OFR2 predicts that a neutral aluminum-site vacancy in Y2ScAlN4 in #82 (40-atom host supercell) has a net spin moment of the cell of 2.999 μB and a largest spin moment on one atom of 0.397 μB. vdW-DF2 gives In substituting for Ge in GeO2 in Pnma (1 in 8) a net spin moment of the cell of 1 μB and a largest spin moment on one atom of 0.292 μB.